Relaxed structures from a DFT study of H at the coincidence interface of Cu(111) with W(110)

They can include metastable forms and reference structures, such as a clean host or a free molecule. Learned potentials proposed many of the starting structures, and made any amorphous part.

A periodic cell (Cu120HW64), relaxed in r2SCAN with the first 36 atoms held:
185
Lattice="0 8.7579 0 -12.641 0 0 0 0.7303 21.6054" pbc="T T T"
W -0.008 2.207 18.65
W -1.585 4.397 18.65
W -0.008 6.586 18.65
W -1.585 8.776 18.65
W -6.326 2.131 18.687
W -9.49 2.154 18.694
W -3.163 2.186 18.675
W -7.908 4.32 18.687
W -4.744 4.343 18.694
W -11.07 4.376 18.675
W -9.49 6.533 18.694
W -6.326 6.51 18.687
W -3.163 6.565 18.675
W -7.908 8.699 18.687
W -4.744 8.722 18.694
W -11.07 8.755 18.675
Cu -0.149 0.766 20.852
Cu -2.719 0.875 20.915
Cu -7.755 1.314 20.92
Cu -1.443 2.955 20.852
Cu -11.514 3.065 20.915
Cu -6.479 3.503 20.92
Cu -0.149 5.145 20.852
Cu -2.719 5.254 20.915
Cu -7.755 5.693 20.92
Cu -1.443 7.334 20.852
Cu -11.514 7.444 20.915
Cu -6.479 7.882 20.92
Cu -10.264 1.044 20.977
Cu -5.219 1.21 20.967
Cu -3.969 3.233 20.977
Cu -9.015 3.4 20.967
Cu -10.264 5.423 20.977
Cu -5.219 5.589 20.967
Cu -3.969 7.612 20.977
Cu -9.015 7.779 20.967
Cu -0.157 1.706 1.344
Cu -1.43 3.896 1.343
Cu -0.157 6.085 1.344
Cu -1.429 8.274 1.344
Cu -2.704 1.74 1.378
Cu -10.244 1.802 1.417
Cu -7.733 1.889 1.435
Cu -5.245 1.858 1.441
Cu -11.523 3.929 1.378
Cu -8.98 4.049 1.439
Cu -3.982 3.99 1.417
Cu -6.493 4.079 1.435
Cu -2.704 6.119 1.378
Cu -10.244 6.181 1.418
Cu -5.246 6.237 1.44
Cu -7.733 6.269 1.434
Cu -11.523 8.308 1.378
Cu -8.981 8.428 1.44
Cu -3.982 8.37 1.418
Cu -6.492 8.457 1.436
Cu -11.533 1.046 3.428
Cu -1.421 1.029 3.41
Cu -2.688 3.236 3.432
Cu -0.159 3.22 3.407
Cu -11.532 5.425 3.429
Cu -1.421 5.409 3.41
Cu -2.687 7.614 3.434
Cu -0.159 7.597 3.41
Cu -8.998 1.097 3.499
Cu -6.482 1.108 3.514
Cu -3.956 1.072 3.47
Cu -10.262 3.263 3.464
Cu -7.737 3.298 3.513
Cu -5.223 3.286 3.501
Cu -8.997 5.476 3.498
Cu -6.482 5.488 3.514
Cu -3.957 5.452 3.468
Cu -10.264 7.64 3.467
Cu -7.739 7.677 3.513
Cu -5.222 7.665 3.501
Cu -10.271 0.33 5.524
Cu -2.668 0.308 5.496
Cu -0.154 0.292 5.477
Cu -11.536 2.496 5.487
Cu -3.934 2.523 5.526
Cu -1.41 2.484 5.476
Cu -10.268 4.71 5.521
Cu -2.671 4.689 5.492
Cu -0.155 4.674 5.478
Cu -11.537 6.873 5.494
Cu -3.935 6.903 5.526
Cu -1.41 6.863 5.483
Cu -7.735 0.374 5.581
Cu -5.203 0.359 5.561
Cu -9.001 2.547 5.559
Cu -6.47 2.563 5.581
Cu -5.204 4.739 5.56
Cu -7.734 4.753 5.58
Cu -9.002 6.926 5.561
Cu -6.471 6.943 5.579
Cu -11.546 3.925 7.544
Cu -2.649 1.737 7.557
Cu -0.158 1.701 7.551
Cu -10.284 1.792 7.568
Cu -7.734 1.887 7.643
Cu -5.189 1.854 7.615
Cu -1.406 3.898 7.551
Cu -9.008 4.041 7.611
Cu -3.913 3.982 7.578
Cu -6.463 4.077 7.644
Cu -2.651 6.115 7.557
Cu -0.159 6.08 7.566
Cu -10.286 6.166 7.573
Cu -5.19 6.234 7.613
Cu -7.735 6.267 7.641
Cu -11.551 8.294 7.552
Cu -1.399 8.269 7.564
Cu -9.011 8.42 7.613
Cu -3.91 8.361 7.579
Cu -6.464 8.457 7.643
Cu -11.475 0.912 9.597
Cu -3.942 1.088 9.629
Cu -2.683 3.115 9.642
Cu -0.142 3.074 9.624
Cu -10.261 3.273 9.624
Cu -11.506 5.306 9.638
Cu -3.94 5.463 9.626
Cu -2.69 7.486 9.646
Cu -10.255 7.638 9.626
Cu -1.451 0.816 9.664
Cu -9.004 1.249 9.683
Cu -6.454 1.359 9.744
Cu -5.184 3.44 9.681
Cu -7.738 3.544 9.741
Cu -1.43 5.214 9.685
Cu -9.006 5.621 9.679
Cu -6.454 5.737 9.741
Cu -0.137 7.392 9.69
Cu -5.186 7.82 9.68
Cu -7.739 7.924 9.74
H -0.005 1.585 10.882
W -11.033 2.188 11.923
W -4.731 2.156 11.926
W -1.59 2.213 11.935
W -9.465 4.344 11.924
W -12.634 4.407 11.918
W -3.158 4.379 11.911
W -7.888 6.512 11.95
W -4.736 6.535 11.926
W -11.047 6.559 11.909
W -1.574 6.585 11.919
W -12.627 8.745 11.945
W -9.468 8.716 11.926
W -3.155 8.751 11.914
W -7.893 2.133 11.951
W -6.313 4.324 11.95
W -6.312 8.701 11.951
W -12.637 2.189 14.167
W -9.478 2.162 14.175
W -6.317 2.15 14.182
W -3.159 2.178 14.164
W -7.898 4.34 14.184
W -11.057 4.367 14.164
W -4.737 4.351 14.174
W -1.578 4.38 14.16
W -9.477 6.539 14.175
W -6.317 6.529 14.183
W -12.636 6.564 14.164
W -3.159 6.556 14.164
W -11.054 8.741 14.171
W -7.898 8.718 14.182
W -4.737 8.73 14.173
W -1.579 8.754 14.165
W -7.901 2.15 16.447
W -11.059 2.178 16.431
W -4.741 2.163 16.442
W -1.582 2.19 16.421
W -6.32 4.34 16.447
W -12.64 4.378 16.42
W -9.481 4.351 16.441
W -3.162 4.368 16.43
W -7.901 6.528 16.446
W -4.74 6.541 16.442
W -11.059 6.555 16.431
W -1.581 6.568 16.422
W -9.48 8.73 16.441
W -6.32 8.719 16.447
W -3.162 8.747 16.431
W 0.001 8.757 16.422

A periodic cell (Cu120HW64), relaxed in r2SCAN with the first 36 atoms held:
185
Lattice="0 8.7579 0 -12.641 0 0 0 0.7303 21.6054" pbc="T T T"
W -0.008 2.207 18.65
W -1.585 4.397 18.65
W -0.008 6.586 18.65
W -1.585 8.776 18.65
W -6.326 2.131 18.687
W -9.49 2.154 18.694
W -3.163 2.186 18.675
W -7.908 4.32 18.687
W -4.744 4.343 18.694
W -11.07 4.376 18.675
W -9.49 6.533 18.694
W -6.326 6.51 18.687
W -3.163 6.565 18.675
W -7.908 8.699 18.687
W -4.744 8.722 18.694
W -11.07 8.755 18.675
Cu -0.149 0.766 20.852
Cu -2.719 0.875 20.915
Cu -7.755 1.314 20.92
Cu -1.443 2.955 20.852
Cu -11.514 3.065 20.915
Cu -6.479 3.503 20.92
Cu -0.149 5.145 20.852
Cu -2.719 5.254 20.915
Cu -7.755 5.693 20.92
Cu -1.443 7.334 20.852
Cu -11.514 7.444 20.915
Cu -6.479 7.882 20.92
Cu -10.264 1.044 20.977
Cu -5.219 1.21 20.967
Cu -3.969 3.233 20.977
Cu -9.015 3.4 20.967
Cu -10.264 5.423 20.977
Cu -5.219 5.589 20.967
Cu -3.969 7.612 20.977
Cu -9.015 7.779 20.967
Cu -0.161 1.706 1.345
Cu -1.433 3.895 1.343
Cu -0.161 6.085 1.346
Cu -1.433 8.274 1.344
Cu -2.708 1.738 1.376
Cu -10.25 1.802 1.419
Cu -7.74 1.888 1.434
Cu -5.251 1.856 1.437
Cu -11.527 3.93 1.38
Cu -8.987 4.049 1.44
Cu -3.987 3.988 1.415
Cu -6.499 4.077 1.432
Cu -2.708 6.116 1.376
Cu -10.249 6.181 1.419
Cu -5.25 6.234 1.438
Cu -7.74 6.267 1.435
Cu -11.527 8.309 1.38
Cu -8.987 8.427 1.442
Cu -3.986 8.367 1.415
Cu -6.498 8.456 1.433
Cu -11.542 1.046 3.434
Cu -1.429 1.028 3.41
Cu -2.695 3.233 3.428
Cu -0.167 3.219 3.411
Cu -11.541 5.426 3.431
Cu -1.429 5.407 3.412
Cu -2.695 7.61 3.43
Cu -0.167 7.598 3.412
Cu -9.007 1.095 3.501
Cu -6.492 1.105 3.509
Cu -3.965 1.068 3.463
Cu -10.273 3.262 3.469
Cu -7.749 3.296 3.511
Cu -5.233 3.283 3.494
Cu -3.965 5.446 3.465
Cu -9.007 5.475 3.5
Cu -6.492 5.484 3.512
Cu -10.273 7.641 3.47
Cu -7.747 7.675 3.513
Cu -5.231 7.66 3.497
Cu -10.284 0.331 5.529
Cu -2.68 0.302 5.487
Cu -0.167 0.293 5.484
Cu -5.216 0.353 5.55
Cu -11.549 2.496 5.497
Cu -3.946 2.517 5.512
Cu -1.421 2.481 5.479
Cu -10.284 4.71 5.527
Cu -2.68 4.682 5.492
Cu -0.164 4.674 5.48
Cu -11.549 6.876 5.497
Cu -3.945 6.892 5.518
Cu -1.421 6.86 5.484
Cu -7.747 0.37 5.579
Cu -9.016 2.545 5.561
Cu -6.487 2.561 5.571
Cu -5.217 4.73 5.554
Cu -7.749 4.751 5.579
Cu -9.014 6.926 5.561
Cu -6.482 6.938 5.578
Cu -2.663 1.727 7.547
Cu -0.172 1.701 7.564
Cu -10.303 1.791 7.579
Cu -7.754 1.884 7.641
Cu -5.215 1.852 7.588
Cu -11.566 3.923 7.56
Cu -1.411 3.892 7.556
Cu -9.028 4.041 7.613
Cu -3.928 3.971 7.567
Cu -6.483 4.072 7.638
Cu -2.662 6.104 7.56
Cu -0.172 6.081 7.566
Cu -10.302 6.171 7.577
Cu -5.203 6.218 7.607
Cu -7.751 6.264 7.641
Cu -11.567 8.302 7.561
Cu -3.926 8.339 7.559
Cu -1.418 8.266 7.566
Cu -9.025 8.421 7.613
Cu -6.477 8.45 7.639
Cu -4.001 1.047 9.543
Cu -11.518 0.927 9.641
Cu -2.692 3.132 9.609
Cu -10.278 3.279 9.629
Cu -11.523 5.306 9.637
Cu -3.951 5.448 9.624
Cu -2.7 7.481 9.645
Cu -10.274 7.658 9.626
Cu -1.406 0.811 9.677
Cu -9.025 1.255 9.687
Cu -6.478 1.348 9.734
Cu -0.151 3.014 9.687
Cu -5.203 3.427 9.671
Cu -7.758 3.544 9.739
Cu -1.422 5.205 9.689
Cu -9.026 5.632 9.684
Cu -6.474 5.718 9.734
Cu -0.146 7.39 9.691
Cu -5.209 7.783 9.671
Cu -7.756 7.922 9.739
H -3.124 1.608 10.963
W -11.049 2.184 11.909
W -4.752 2.162 11.939
W -1.536 2.22 11.943
W -9.467 4.341 11.928
W -6.315 4.324 11.947
W -12.62 4.402 11.916
W -3.145 4.39 11.915
W -7.891 6.511 11.949
W -4.733 6.531 11.923
W -11.044 6.562 11.909
W -1.568 6.587 11.918
W -9.467 8.719 11.927
W -6.311 8.698 11.948
W -3.158 8.731 11.934
W -12.625 8.772 11.921
W -7.885 2.132 11.951
W -12.633 2.191 14.162
W -9.476 2.161 14.174
W -6.314 2.151 14.183
W -3.157 2.179 14.173
W -7.896 4.34 14.184
W -11.053 4.368 14.164
W -4.736 4.352 14.175
W -1.575 4.382 14.162
W -9.476 6.54 14.175
W -6.315 6.528 14.183
W -12.634 6.568 14.16
W -3.156 6.555 14.167
W -11.054 8.746 14.163
W -7.896 8.718 14.182
W -4.737 8.726 14.178
W -1.575 8.755 14.164
W -7.901 2.15 16.447
W -11.057 2.178 16.431
W -4.74 2.163 16.443
W -1.579 2.19 16.422
W -6.319 4.339 16.446
W -12.638 4.379 16.42
W -9.479 4.351 16.441
W -3.16 4.368 16.431
W -7.901 6.528 16.446
W -4.739 6.541 16.443
W -11.058 6.557 16.43
W -1.579 6.569 16.422
W -9.48 8.73 16.441
W -6.32 8.718 16.446
W -3.16 8.746 16.432
W -12.638 8.758 16.42

A periodic cell (Cu120HW64), relaxed in r2SCAN with the first 36 atoms held:
185
Lattice="0 8.7579 0 -12.641 0 0 0 0.7303 21.6054" pbc="T T T"
W -0.008 2.207 18.65
W -1.585 4.397 18.65
W -0.008 6.586 18.65
W -1.585 8.776 18.65
W -6.326 2.131 18.687
W -9.49 2.154 18.694
W -3.163 2.186 18.675
W -7.908 4.32 18.687
W -4.744 4.343 18.694
W -11.07 4.376 18.675
W -9.49 6.533 18.694
W -6.326 6.51 18.687
W -3.163 6.565 18.675
W -7.908 8.699 18.687
W -4.744 8.722 18.694
W -11.07 8.755 18.675
Cu -0.149 0.766 20.852
Cu -2.719 0.875 20.915
Cu -7.755 1.314 20.92
Cu -1.443 2.955 20.852
Cu -11.514 3.065 20.915
Cu -6.479 3.503 20.92
Cu -0.149 5.145 20.852
Cu -2.719 5.254 20.915
Cu -7.755 5.693 20.92
Cu -1.443 7.334 20.852
Cu -11.514 7.444 20.915
Cu -6.479 7.882 20.92
Cu -10.264 1.044 20.977
Cu -5.219 1.21 20.967
Cu -3.969 3.233 20.977
Cu -9.015 3.4 20.967
Cu -10.264 5.423 20.977
Cu -5.219 5.589 20.967
Cu -3.969 7.612 20.977
Cu -9.015 7.779 20.967
Cu -0.157 1.707 1.345
Cu -1.429 3.896 1.345
Cu -0.157 6.086 1.346
Cu -1.429 8.275 1.345
Cu -2.704 1.74 1.378
Cu -10.245 1.802 1.418
Cu -7.734 1.889 1.434
Cu -5.245 1.857 1.44
Cu -11.523 3.93 1.379
Cu -8.981 4.048 1.439
Cu -3.981 3.989 1.417
Cu -6.493 4.077 1.434
Cu -2.703 6.118 1.378
Cu -10.245 6.181 1.418
Cu -5.245 6.236 1.439
Cu -7.734 6.268 1.433
Cu -11.523 8.309 1.38
Cu -8.982 8.427 1.439
Cu -3.981 8.369 1.417
Cu -6.493 8.456 1.433
Cu -11.533 1.047 3.432
Cu -1.42 1.031 3.412
Cu -2.687 3.235 3.434
Cu -0.158 3.221 3.412
Cu -11.533 5.426 3.432
Cu -1.42 5.409 3.413
Cu -2.686 7.614 3.433
Cu -0.158 7.599 3.412
Cu -8.998 1.095 3.498
Cu -6.482 1.106 3.51
Cu -3.955 1.071 3.468
Cu -10.264 3.261 3.467
Cu -7.738 3.296 3.513
Cu -5.222 3.283 3.5
Cu -3.956 5.449 3.468
Cu -8.998 5.474 3.498
Cu -6.482 5.484 3.51
Cu -10.264 7.641 3.467
Cu -7.739 7.675 3.509
Cu -5.222 7.663 3.496
Cu -10.273 0.331 5.524
Cu -2.664 0.309 5.492
Cu -0.154 0.296 5.484
Cu -11.537 2.498 5.495
Cu -3.932 2.52 5.525
Cu -1.407 2.487 5.483
Cu -10.271 4.709 5.525
Cu -2.667 4.687 5.495
Cu -0.154 4.675 5.484
Cu -11.537 6.875 5.496
Cu -3.932 6.899 5.522
Cu -1.408 6.864 5.483
Cu -7.734 0.369 5.576
Cu -5.202 0.355 5.554
Cu -9.002 2.543 5.56
Cu -6.47 2.556 5.577
Cu -7.734 4.749 5.577
Cu -5.202 4.734 5.557
Cu -9.003 6.923 5.557
Cu -6.47 6.939 5.57
Cu -2.643 1.738 7.558
Cu -0.156 1.704 7.566
Cu -10.291 1.789 7.576
Cu -5.185 1.847 7.611
Cu -7.737 1.878 7.64
Cu -11.551 3.922 7.559
Cu -1.397 3.895 7.566
Cu -9.012 4.037 7.609
Cu -3.908 3.979 7.576
Cu -6.463 4.061 7.631
Cu -2.644 6.114 7.559
Cu -0.156 6.082 7.568
Cu -10.289 6.165 7.576
Cu -5.184 6.23 7.603
Cu -7.737 6.265 7.631
Cu -11.552 8.3 7.56
Cu -1.396 8.272 7.567
Cu -9.018 8.419 7.603
Cu -3.901 8.364 7.566
Cu -6.463 8.451 7.636
Cu -11.512 0.919 9.641
Cu -3.922 1.097 9.627
Cu -2.675 3.12 9.641
Cu -10.263 3.272 9.625
Cu -11.508 5.299 9.643
Cu -3.93 5.465 9.626
Cu -2.671 7.493 9.644
Cu -10.265 7.646 9.627
Cu -5.144 7.826 9.639
Cu -1.412 0.825 9.688
Cu -9.016 1.25 9.681
Cu -6.451 1.35 9.74
Cu -0.133 3.011 9.691
Cu -5.176 3.431 9.677
Cu -7.748 3.526 9.735
Cu -1.413 5.204 9.689
Cu -9.006 5.622 9.678
Cu -6.455 5.662 9.676
Cu -0.133 7.388 9.694
Cu -7.769 7.927 9.713
H -6.33 7.138 10.908
W -7.895 2.131 11.949
W -11.055 2.181 11.909
W -4.73 2.154 11.925
W -1.569 2.205 11.919
W -9.475 4.337 11.923
W -12.632 4.393 11.92
W -3.149 4.37 11.912
W -4.717 6.526 11.938
W -11.048 6.559 11.909
W -1.575 6.582 11.921
W -9.473 8.721 11.927
W -12.633 8.774 11.92
W -3.151 8.755 11.913
W -6.314 4.309 11.951
W -7.909 6.502 11.963
W -6.31 8.73 11.977
W -12.637 2.187 14.159
W -9.479 2.161 14.175
W -6.317 2.152 14.188
W -3.158 2.177 14.164
W -7.899 4.337 14.184
W -4.738 4.349 14.175
W -11.057 4.365 14.164
W -1.578 4.377 14.16
W -9.479 6.538 14.174
W -6.318 6.527 14.191
W -12.637 6.566 14.159
W -3.159 6.554 14.165
W -11.057 8.744 14.163
W -7.901 8.72 14.189
W -4.735 8.732 14.181
W -1.578 8.756 14.158
W -7.902 2.15 16.448
W -11.06 2.177 16.43
W -4.74 2.163 16.443
W -1.581 2.189 16.421
W -6.32 4.34 16.447
W -9.482 4.351 16.441
W -3.162 4.368 16.43
W 0.001 4.378 16.42
W -7.903 6.528 16.447
W -4.74 6.541 16.443
W -11.061 6.556 16.43
W -1.58 6.569 16.421
W -9.482 8.729 16.441
W -6.321 8.719 16.448
W -3.161 8.747 16.431
W 0.001 8.757 16.42

A periodic cell (Cu120HW64), relaxed in r2SCAN with the first 36 atoms held:
185
Lattice="0 8.7579 0 -12.641 0 0 0 0.7303 21.6054" pbc="T T T"
W -0.008 2.207 18.65
W -1.585 4.397 18.65
W -0.008 6.586 18.65
W -1.585 8.776 18.65
W -6.326 2.131 18.687
W -9.49 2.154 18.694
W -3.163 2.186 18.675
W -7.908 4.32 18.687
W -4.744 4.343 18.694
W -11.07 4.376 18.675
W -9.49 6.533 18.694
W -6.326 6.51 18.687
W -3.163 6.565 18.675
W -7.908 8.699 18.687
W -4.744 8.722 18.694
W -11.07 8.755 18.675
Cu -0.149 0.766 20.852
Cu -2.719 0.875 20.915
Cu -7.755 1.314 20.92
Cu -1.443 2.955 20.852
Cu -11.514 3.065 20.915
Cu -6.479 3.503 20.92
Cu -0.149 5.145 20.852
Cu -2.719 5.254 20.915
Cu -7.755 5.693 20.92
Cu -1.443 7.334 20.852
Cu -11.514 7.444 20.915
Cu -6.479 7.882 20.92
Cu -10.264 1.044 20.977
Cu -5.219 1.21 20.967
Cu -3.969 3.233 20.977
Cu -9.015 3.4 20.967
Cu -10.264 5.423 20.977
Cu -5.219 5.589 20.967
Cu -3.969 7.612 20.977
Cu -9.015 7.779 20.967
Cu -0.151 1.708 1.345
Cu -1.424 3.897 1.344
Cu -0.151 6.087 1.346
Cu -1.423 8.275 1.344
Cu -2.698 1.74 1.377
Cu -10.238 1.803 1.417
Cu -7.728 1.89 1.433
Cu -5.239 1.858 1.44
Cu -11.517 3.931 1.378
Cu -8.975 4.049 1.438
Cu -3.976 3.991 1.417
Cu -6.486 4.079 1.435
Cu -2.698 6.118 1.378
Cu -10.239 6.182 1.417
Cu -5.238 6.236 1.441
Cu -7.727 6.269 1.434
Cu -11.517 8.309 1.379
Cu -8.975 8.428 1.439
Cu -3.975 8.369 1.417
Cu -6.486 8.457 1.434
Cu -11.521 1.048 3.431
Cu -1.408 1.031 3.41
Cu -2.675 3.236 3.431
Cu -0.145 3.223 3.409
Cu -11.521 5.428 3.431
Cu -1.409 5.41 3.412
Cu -2.675 7.614 3.432
Cu -0.147 7.6 3.412
Cu -8.986 1.097 3.498
Cu -6.472 1.109 3.511
Cu -3.945 1.072 3.466
Cu -10.252 3.264 3.466
Cu -7.727 3.298 3.511
Cu -5.212 3.286 3.498
Cu -8.986 5.476 3.498
Cu -6.471 5.488 3.515
Cu -3.945 5.45 3.471
Cu -10.252 7.642 3.467
Cu -7.726 7.677 3.512
Cu -5.211 7.664 3.499
Cu -10.255 0.331 5.525
Cu -2.65 0.309 5.489
Cu -0.135 0.297 5.483
Cu -11.519 2.499 5.495
Cu -3.918 2.525 5.519
Cu -1.386 2.489 5.475
Cu -10.254 4.711 5.524
Cu -2.65 4.689 5.495
Cu -0.134 4.678 5.483
Cu -11.519 6.878 5.496
Cu -3.917 6.902 5.525
Cu -1.391 6.866 5.483
Cu -7.718 0.372 5.578
Cu -5.187 0.36 5.553
Cu -8.988 2.546 5.558
Cu -6.455 2.563 5.576
Cu -5.187 4.735 5.559
Cu -7.718 4.751 5.58
Cu -8.986 6.924 5.559
Cu -6.454 6.943 5.58
Cu -2.612 1.751 7.534
Cu -0.13 1.704 7.567
Cu -10.269 1.784 7.577
Cu -7.722 1.886 7.634
Cu -5.171 1.859 7.606
Cu -11.527 3.922 7.56
Cu -1.37 3.901 7.56
Cu -8.992 4.037 7.609
Cu -3.888 3.987 7.577
Cu -6.444 4.074 7.646
Cu -2.623 6.12 7.557
Cu -0.133 6.085 7.568
Cu -10.268 6.164 7.576
Cu -5.168 6.227 7.608
Cu -7.715 6.263 7.639
Cu -11.527 8.299 7.563
Cu -1.374 8.277 7.563
Cu -8.991 8.414 7.61
Cu -3.888 8.366 7.567
Cu -6.443 8.46 7.639
Cu -3.853 1.126 9.557
Cu -2.638 3.148 9.631
Cu -10.234 3.254 9.625
Cu -11.482 5.288 9.649
Cu -3.901 5.486 9.627
Cu -2.65 7.511 9.636
Cu -10.23 7.633 9.627
Cu -5.158 7.798 9.647
Cu -1.377 0.834 9.685
Cu -11.482 0.907 9.653
Cu -8.989 1.231 9.675
Cu -6.454 1.372 9.725
Cu -0.105 3.011 9.69
Cu -7.72 3.539 9.74
Cu -5.151 3.456 9.689
Cu -1.384 5.219 9.683
Cu -8.985 5.612 9.673
Cu -6.436 5.731 9.743
Cu -0.106 7.388 9.692
Cu -7.711 7.916 9.736
H -4.776 0.55 10.959
W -11.057 2.185 11.913
W -1.575 2.207 11.919
W -9.479 4.341 11.923
W -12.634 4.394 11.919
W -3.155 4.372 11.909
W -7.904 6.504 11.948
W -4.743 6.514 11.933
W -11.056 6.562 11.913
W -1.572 6.581 11.918
W -9.474 8.72 11.923
W -3.138 8.742 11.927
W 0 8.772 11.922
W -7.899 2.132 11.952
W -4.732 2.175 11.952
W -6.32 4.318 11.951
W -6.347 8.686 11.972
W -6.323 2.15 14.189
W -9.483 2.16 14.174
W -3.16 2.178 14.169
W 0 2.188 14.159
W -7.903 4.338 14.184
W -4.741 4.35 14.179
W -11.061 4.366 14.165
W -1.582 4.377 14.159
W -9.483 6.538 14.174
W -6.322 6.523 14.187
W -3.162 6.552 14.165
W 0 6.566 14.161
W -11.061 8.745 14.164
W -7.904 8.715 14.186
W -4.741 8.726 14.185
W -1.582 8.754 14.161
W -7.905 2.149 16.446
W -11.062 2.177 16.43
W -4.743 2.162 16.444
W -1.583 2.189 16.421
W -6.323 4.338 16.449
W -9.484 4.35 16.441
W -3.164 4.367 16.432
W -0.001 4.378 16.421
W -7.905 6.528 16.447
W -4.743 6.54 16.443
W -11.062 6.556 16.43
W -1.583 6.568 16.421
W -9.485 8.729 16.442
W -6.324 8.717 16.448
W -3.163 8.746 16.432
W 0 8.758 16.421

A periodic cell (Cu120HW64), relaxed in r2SCAN with the first 36 atoms held:
185
Lattice="0 8.7579 0 -12.641 0 0 0 0.7303 21.6054" pbc="T T T"
W -0.008 2.207 18.65
W -1.585 4.397 18.65
W -0.008 6.586 18.65
W -1.585 8.776 18.65
W -6.326 2.131 18.687
W -9.49 2.154 18.694
W -3.163 2.186 18.675
W -7.908 4.32 18.687
W -4.744 4.343 18.694
W -11.07 4.376 18.675
W -9.49 6.533 18.694
W -6.326 6.51 18.687
W -3.163 6.565 18.675
W -7.908 8.699 18.687
W -4.744 8.722 18.694
W -11.07 8.755 18.675
Cu -0.149 0.766 20.852
Cu -2.719 0.875 20.915
Cu -7.755 1.314 20.92
Cu -1.443 2.955 20.852
Cu -11.514 3.065 20.915
Cu -6.479 3.503 20.92
Cu -0.149 5.145 20.852
Cu -2.719 5.254 20.915
Cu -7.755 5.693 20.92
Cu -1.443 7.334 20.852
Cu -11.514 7.444 20.915
Cu -6.479 7.882 20.92
Cu -10.264 1.044 20.977
Cu -5.219 1.21 20.967
Cu -3.969 3.233 20.977
Cu -9.015 3.4 20.967
Cu -10.264 5.423 20.977
Cu -5.219 5.589 20.967
Cu -3.969 7.612 20.977
Cu -9.015 7.779 20.967
Cu -0.168 1.709 1.343
Cu -1.441 3.898 1.343
Cu -0.168 6.087 1.345
Cu -1.44 8.276 1.343
Cu -2.715 1.741 1.377
Cu -10.255 1.805 1.417
Cu -7.745 1.893 1.435
Cu -5.257 1.86 1.439
Cu -11.534 3.932 1.378
Cu -3.995 3.993 1.415
Cu -8.992 4.052 1.441
Cu -6.505 4.081 1.433
Cu -2.715 6.121 1.377
Cu -10.256 6.183 1.419
Cu -5.258 6.239 1.438
Cu -7.746 6.271 1.436
Cu -11.534 8.31 1.378
Cu -8.993 8.43 1.441
Cu -3.993 8.371 1.417
Cu -6.505 8.459 1.434
Cu -1.444 1.034 3.407
Cu -11.554 1.051 3.425
Cu -2.712 3.241 3.428
Cu -0.181 3.224 3.406
Cu -11.554 5.428 3.431
Cu -1.443 5.413 3.411
Cu -2.709 7.619 3.433
Cu -0.18 7.6 3.408
Cu -9.017 1.102 3.498
Cu -6.504 1.112 3.514
Cu -3.978 1.076 3.468
Cu -10.283 3.268 3.465
Cu -7.758 3.304 3.513
Cu -5.245 3.29 3.498
Cu -9.019 5.481 3.503
Cu -6.505 5.492 3.512
Cu -3.979 5.456 3.467
Cu -10.285 7.645 3.466
Cu -7.761 7.682 3.516
Cu -5.245 7.668 3.499
Cu -10.3 0.34 5.519
Cu -2.7 0.314 5.494
Cu -0.188 0.299 5.468
Cu -11.567 2.506 5.483
Cu -3.967 2.527 5.522
Cu -1.449 2.494 5.47
Cu -10.301 4.716 5.527
Cu -2.703 4.695 5.493
Cu -0.189 4.679 5.479
Cu -11.567 6.879 5.491
Cu -3.965 6.906 5.523
Cu -1.442 6.87 5.482
Cu -7.765 0.381 5.583
Cu -5.235 0.362 5.559
Cu -9.028 2.557 5.558
Cu -6.5 2.568 5.579
Cu -5.236 4.742 5.556
Cu -7.765 4.76 5.583
Cu -9.033 6.935 5.566
Cu -6.502 6.947 5.581
Cu -0.217 1.727 7.519
Cu -11.592 8.309 7.534
Cu -2.695 1.738 7.56
Cu -10.318 1.814 7.56
Cu -7.769 1.897 7.643
Cu -5.225 1.851 7.611
Cu -11.595 3.938 7.552
Cu -1.451 3.904 7.56
Cu -3.953 3.982 7.574
Cu -9.047 4.055 7.619
Cu -6.502 4.081 7.642
Cu -2.69 6.118 7.561
Cu -0.202 6.091 7.559
Cu -10.326 6.179 7.576
Cu -5.225 6.231 7.611
Cu -7.775 6.274 7.648
Cu -1.443 8.28 7.565
Cu -9.049 8.437 7.617
Cu -3.95 8.358 7.577
Cu -6.502 8.458 7.645
Cu -11.62 0.997 9.507
Cu -3.983 1.062 9.63
Cu -2.737 3.1 9.649
Cu -10.32 3.313 9.628
Cu -11.565 5.339 9.628
Cu -3.983 5.441 9.628
Cu -2.733 7.476 9.649
Cu -10.314 7.686 9.611
Cu -1.477 0.827 9.69
Cu -9.05 1.285 9.684
Cu -6.493 1.35 9.738
Cu -0.204 3.054 9.665
Cu -5.231 3.42 9.67
Cu -1.468 5.208 9.689
Cu -9.06 5.658 9.698
Cu -6.495 5.729 9.735
Cu -0.187 7.411 9.679
Cu -5.231 7.799 9.674
Cu -7.789 7.938 9.749
Cu -7.785 3.56 9.751
H -11.009 0.541 11.045
W -11.051 2.199 11.929
W -4.725 2.159 11.925
W -1.567 2.21 11.921
W -9.461 4.334 11.928
W -6.302 4.321 11.948
W -12.627 4.393 11.912
W -3.149 4.377 11.913
W -11.035 6.539 11.915
W -4.725 6.536 11.925
W -1.573 6.584 11.918
W -6.304 8.701 11.948
W -3.142 8.756 11.913
W -0.01 8.759 11.934
W -7.879 2.129 11.957
W -7.871 6.498 11.954
W -9.418 8.696 11.96
W -6.311 2.148 14.183
W -12.632 2.189 14.162
W -9.473 2.158 14.18
W -3.153 2.177 14.164
W -7.892 4.335 14.186
W -4.731 4.35 14.175
W -11.052 4.364 14.167
W -1.572 4.378 14.159
W -9.471 6.531 14.181
W -6.309 6.526 14.184
W -12.631 6.563 14.161
W -3.153 6.555 14.164
W -11.052 8.739 14.175
W -7.89 8.713 14.19
W -4.731 8.729 14.173
W -1.573 8.755 14.161
W -7.898 2.148 16.447
W -11.057 2.177 16.431
W -4.737 2.162 16.442
W -1.579 2.189 16.42
W -9.478 4.349 16.444
W -6.316 4.338 16.447
W -12.637 4.378 16.421
W -3.158 4.368 16.431
W -7.898 6.527 16.448
W -4.736 6.541 16.442
W -11.057 6.555 16.431
W -1.578 6.568 16.42
W -9.477 8.728 16.444
W -6.315 8.717 16.449
W -3.159 8.747 16.432
W -12.638 8.757 16.421
